Simulation summary

Crystal; Space group; Case; Functional; Remark; Result; experimental value
orthorhombic Al₂B₃N₄P; Imm2, No. 44; +1.12% shear strain between [001] and [100]; PBE; doubtful; hole mass (harmonic mean over directions) 0.417 m_e; -
trigonal Sn₃SiS₄Se₄; P3̄m1, No. 164; -; r2SCAN+D3(BJ); -; hole mass (harmonic mean over directions) 0.522 m_e; -
tetragonal tungsten trioxide; P4/ncc, No. 130; +3.6% biaxial strain in the (001) plane; WC; doubtful; hole mass (harmonic mean over directions) 1.540 m_e; -
monoclinic ordered Bi₂S₁.₅Te₁.₅; Cm, No. 8; +1.6% biaxial strain in the (100) plane; PBE+D3(BJ); -; "hole mass (harmonic mean over directions) 0.338 m_e; energy relative to the unstrained cell 3.365 meV/atom; mean in-plane stress, positive in tension 1.150 GPa"; -
orthorhombic Pb₂HfTiO₆; Pmm2, No. 25; -1.6% biaxial strain in the (001) plane; PBE; doubtful; hole mass (harmonic mean over directions) 0.546 m_e; -
orthorhombic ordered Si₀.₇₅Ge₀.₂₅O₂; Pmmm, No. 47; +0.5% uniaxial strain along [100]; r2SCAN; -; "hole mass (harmonic mean over directions) 1.260 m_e; energy relative to the unstrained cell 0.319 meV/atom; uniaxial stress, positive in tension 2.904 GPa"; -
CsCl-type thallium chloride; -; -; r2SCAN; -; hole mass (harmonic mean over directions) 0.445 m_e; hole mass 0.58 m_e (CsCl structure, along parallel, polaron mass, X point)
TiCl4; P2/c; on the lattice of ZrCl4; LDA; doubtful; hole mass (harmonic mean over directions) 3.095 m_e; -